We ran DFT-r2SCAN on L12 AgPt₃ and found that its rigidity modulus is 64 GPa and its Young's modulus E is 176 GPa. We ran DFT-HSE06 on ScAuO₂ (space group R-3m) and found that its magnetization M is 0.00 μ_B/atom. When ZnFe2V3O11 (space group P-1) is calculated with HSE06, on the structure from r²SCAN+U, the high-frequency dielectric constant (HSE06) is 4.88. When ScC (space group Pnma) is calculated with DFT-r2SCAN, the compression modulus is 162 GPa. We ran r²SCAN+rVV10 on Ta3Te4 (space group P63/m) and found that its rigidity modulus is 44 GPa and its Young's modulus E is 110 GPa. We ran DFT-r2SCAN on ordered Mg₀.₂₅Zn₀.₇₅Te (space group P-43m) and found that its high-frequency dielectric constant ε_∞ (r2SCAN) is 7.03. When Sc₂Sr₂O₅ (space group Ima2) (temperature: 300) is calculated with Boltzmann equation in r²SCAN, the average κ_L at 300 K (BTE, r2SCAN) is 3.36 W/(m·K), the lattice thermal conductivity along the least conductive direction at 300 K (r2SCAN) is 3.14 W/(m·K), the κ_L,max/κ_L,min (r2SCAN, 300 K) is 1.14, the average frequency-normalised phonon broadening at 300 K at the r2SCAN level is 3.4 % and the Wigner coherence term as a fraction of the total lattice thermal conductivity at 300 K (r2SCAN, Boltzmann transport) is 17.00 %. When CoC₆N₆H₃ (space group P-31m) is calculated with an NMR calculation (GIPAW in r²SCAN-L, calibrated on measured shifts), the average ¹³C NMR chemical shift is 139.4 ppm. When InPt₂Te₃ (space group P-3m1) is calculated with DFT-r2SCAN, the width of the photon-energy interval showing hyperbolic behaviour is 0.00 eV, the CIE 1976 a,b chroma is 0.4, the lightness L* is 79, the a* is 0.00, the b* color value (+ yellow, − blue) is 0.0 and the minimum ħω_p over polarizations is 2.24 eV. We ran r²SCAN+rVV10 on InZr (space group P4/mmm) and found that its rigidity modulus is 57 GPa and its Young's modulus E is 145 GPa. When a (110) slab of AlGd₃O (space group P4/mbm) is calculated with DFT-r2SCAN, the surface energy γ is 1.06 J m-2. When Sn₄Pd₃ (space group C2/m) is calculated with DFT-r2SCAN, the rigidity modulus is 36 GPa and the Young's modulus E is 97 GPa.